DFT results

Compound; System; Method; Remark; Result
InGaZnO4 (amorphous, quench rate = 270 K/ps); "O atom (neighbours Ga at 1.83 Å (which has 4 O), Ga at 1.86 Å (3 O), Zn at 1.97 Å (4 O); 3.02 Å from the defect) at an O vacancy (charge 0; the missing O was bonded to 1 In, 1 Ga and 1 Zn; nearest metals Zn at 1.3 Å, Ga at 2.0 Å, In at 2.4 Å, Ga at 3.2 Å and Ga at 3.5 Å)"; LAK on r2SCAN geometries; "such values missed their lab check; a learned potential made the glass"; "oxygen-17 quadrupolar coupling C_Q 3.34 MHz; asymmetry η_Q of the quadrupole coupling tensor 0.48"
amorphous In-Ga-Zn oxide (In:Ga:Zn = 1:1:4); O atom (bonded to 4 Zn at 1.89 to 2.08 Å), defect-free, quenched sample 2; HSE06 on r2SCAN geometries; "such values missed their lab check; a learned potential made the glass"; oxygen-17 quadrupolar coupling C_Q -0.98 MHz
amorphous oxide with a metal composition of In:Ga:Zn = 3:1:2; O atom (bonded to 2 In and 2 Zn at 2.04 to 2.15 Å), defect-free, quenched sample 6; HSE06 on r2SCAN geometries; "such values missed their lab check; a learned potential made the glass"; oxygen-17 quadrupolar coupling C_Q 2.85 MHz
amorphous oxide with a metal composition of In:Ga:Zn = 5:1:6; "O atom (bonded to 2 In and 1 Zn; 2.69 Å from the defect) at an O vacancy holding one H (charge -1; as H on metal; the missing O was bonded to 1 In, 1 Ga and 1 Zn; nearest metals Ga at 1.8 Å, Zn at 2.1 Å, In at 2.7 Å, In at 3.0 Å and Zn at 3.0 Å)"; r2SCAN meta-GGA; "such values missed their lab check; a learned potential made the glass; it may ionize in a larger cell; metals trap two of the electrons, and in HSE06 such forms are almost never as stable as charge +1; includes a lasting rearrangement of the glass"; "oxygen-17 quadrupolar coupling C_Q 5.32 MHz; asymmetry η_Q of the quadrupole coupling tensor 0.28"
amorphous In-Ga-Zn oxide (In:Ga:Zn = 3:1:1); "O atom (bonded to 2 In, 1 Ga and 1 Zn; 3.51 Å from the defect) at an O vacancy holding one H (charge -1; as H on metal; the missing O was bonded to 3 In; nearest metals In at 1.8 Å, In at 2.0 Å, In at 2.5 Å, Zn at 2.6 Å and In at 3.6 Å)"; r2SCAN meta-GGA; "such values missed their lab check; a learned potential made the glass; metals trap two of the electrons, and in HSE06 such forms are almost never as stable as charge +1"; "oxygen-17 quadrupolar coupling C_Q 2.69 MHz; asymmetry η_Q of the quadrupole coupling tensor 0.43"
amorphous oxide with a metal composition of In:Ga:Zn = 4:1:1; "O atom (bonded to 2 In and 1 Ga; 2.28 Å from the defect) at an O vacancy (charge +2; the missing O was bonded to 2 In, 1 Ga and 1 Zn; nearest metals Ga at 2.3 Å, In at 2.3 Å, In at 2.5 Å, Zn at 2.7 Å and In at 3.6 Å)"; LAK on r2SCAN geometries; "such values missed their lab check; a learned potential made the glass; includes a lasting rearrangement of the glass"; oxygen-17 quadrupolar coupling C_Q 6.05 MHz
amorphous oxide with a metal composition of In:Ga:Zn = 1:2:1; "O atom (bonded to 2 In and 2 Zn; 3.06 Å from the defect) at an O vacancy holding one H (charge -1; as H on metal; the missing O was bonded to 1 In, 2 Ga and 1 Zn; nearest metals Zn at 1.8 Å, In at 2.2 Å, Ga at 2.4 Å, Ga at 3.1 Å and Zn at 3.4 Å)"; r2SCAN meta-GGA; "such values missed their lab check; a learned potential made the glass; it may ionize in a larger cell; metals trap two of the electrons, and in HSE06 such forms are almost never as stable as charge +1"; "oxygen-17 quadrupolar coupling C_Q -1.56 MHz; asymmetry η_Q of the quadrupole coupling tensor 0.79"
amorphous oxide with a metal composition of In:Ga:Zn = 2:1:1; "O atom (bonded to 2 In and 1 Ga; 3.50 Å from the defect) at an O vacancy (charge +2; the missing O was bonded to 2 In and 1 Zn; nearest metals In at 2.2 Å, Zn at 2.4 Å, In at 2.4 Å, In at 3.1 Å and Zn at 3.2 Å)"; LAK on r2SCAN geometries; "such values missed their lab check; a learned potential made the glass"; oxygen-17 quadrupolar coupling C_Q 5.25 MHz
amorphous oxide of In and Ga in the atomic ratio 2:1; O atom (bonded to 1 In and 2 Ga at 1.86 to 2.05 Å), defect-free, quenched sample 2; HSE06 on r2SCAN geometries; "such values missed their lab check; a learned potential made the glass"; oxygen-17 quadrupolar coupling C_Q 5.79 MHz
amorphous oxide with a metal composition of In:Ga:Zn = 2:2:1; O atom (bonded to 2 In, 1 Ga and 1 Zn at 1.93 to 2.31 Å), defect-free, quenched sample 2; LAK on r2SCAN geometries; "such values missed their lab check; a learned potential made the glass"; oxygen-17 quadrupolar coupling C_Q -1.67 MHz
amorphous oxide of In and Ga in the atomic ratio 3:1; "O atom (bonded to 2 In and 1 Ga; to 1 In and 2 Ga without the defect; 2.77 Å from the defect) at an O vacancy holding one H (charge -1; as H on metal; the missing O was bonded to 3 In and 1 Ga; nearest metals In at 2.1 Å, Ga at 2.2 Å, In at 2.5 Å, In at 2.7 Å and In at 3.7 Å)"; HSE06 on r2SCAN geometries; "such values missed their lab check; a learned potential made the glass; it may ionize in a larger cell; metals trap two of the electrons, and in HSE06 such forms are almost never as stable as charge +1"; oxygen-17 quadrupolar coupling C_Q 3.53 MHz
amorphous oxide with a metal composition of In:Ga:Zn = 1:4:1; O atom (bonded to 1 In and 2 Ga at 1.86 to 2.06 Å), defect-free, quenched sample 2; HSE06 on r2SCAN geometries; "such values missed their lab check; a learned potential made the glass"; oxygen-17 quadrupolar coupling C_Q 5.98 MHz
amorphous In-Ga-Zn oxide (In:Ga:Zn = 1:3:2); "O atom (of a hydroxyl; neighbours Zn at 2.01 Å (which has 4 O), Ga at 2.03 Å (4 O); H at 0.984 Å; 0.98 Å from the defect) at interstitial H (charge -1; as a hydroxyl; nearest metals Zn at 2.6 Å, Ga at 2.6 Å, Ga at 2.7 Å, In at 3.3 Å and In at 3.3 Å)"; HSE06 on r2SCAN geometries; "such values missed their lab check; a learned potential made the glass; metals trap two of the electrons, and in HSE06 such forms are almost never as stable as charge +1"; "oxygen-17 quadrupolar coupling C_Q -5.69 MHz; asymmetry η_Q of the quadrupole coupling tensor 0.61"
amorphous oxide of In and Ga in the atomic ratio 1:5; "O atom (bonded to 3 Ga; 3.10 Å from the defect) at interstitial H (charge +1; as a hydroxyl; nearest metals Ga at 2.4 Å, Ga at 2.5 Å, In at 2.7 Å, Ga at 2.8 Å and Ga at 3.0 Å)"; HSE06 on r2SCAN geometries; "such values missed their lab check; a learned potential made the glass"; oxygen-17 quadrupolar coupling C_Q 6.14 MHz
amorphous In-Ga oxide (In:Ga = 1:1); "O atom (bonded to 2 In and 1 Ga; 2.93 Å from the defect) at interstitial H (charge -1; as a hydroxyl; nearest metals Ga at 2.3 Å, In at 2.5 Å, In at 2.7 Å, In at 2.7 Å and In at 2.9 Å)"; HSE06 on r2SCAN geometries; "such values missed their lab check; a learned potential made the glass; metals trap two of the electrons, and in HSE06 such forms are almost never as stable as charge +1"; oxygen-17 quadrupolar coupling C_Q 5.98 MHz
amorphous Ga2O3 (a-Ga2O3); "O atom (bonded to 4 Ga; 3.69 Å from the defect) at an O vacancy holding two H (charge +2; as one H on metal and a hydroxyl; the missing O was bonded to 3 Ga; nearest metals Ga at 1.8 Å, Ga at 1.8 Å, Ga at 2.6 Å, Ga at 3.1 Å and Ga at 3.5 Å)"; HSE06 on r2SCAN geometries; "such values missed their lab check; a learned potential made the glass"; oxygen-17 quadrupolar coupling C_Q -4.25 MHz